DFT results

crystal	system	theory	remark	shift in carbon 1s binding energy from that of carbon bonded to H, 2 C and Mg in gaseous bis(cyclopentadienyl)magnesium [eV]
amorphous SiO2 with 4.1 OH per nm²	C atom (bonded to H and 2 C; one of 4 alike) of intact adsorbed MgCp2, coverage 0.69 per nm²	HSE06 ΔSCF on r²SCAN+rVV10 geometries	not checked against measurements; one small patch, and a learned potential made the glass; the surface is metastable, as it has a lower form; partly dissociated, with a bond stretched by over 18%	-1.27